Task: estimate the PBE0 result for CsK2CeCl6 (R3).
Answer: calculated band gap 5.71 eV

Q: What does r2SCAN+rVV10+SOC give for Cu2CdPbS2Se2 (C2) (on the lattice of Cu2CdGeS2Se2)?
A: The calculated band gap is 0.00 eV.

Q: What does hybrid DFT (HSE06) give for W3Ta2C5 (P-6m2)?
A: The calculated band gap is 0.00 eV.

Task: estimate the r2SCAN+D3(BJ) result for Al2Ge4O11 (P-1).
Answer: calculated band gap 3.04 eV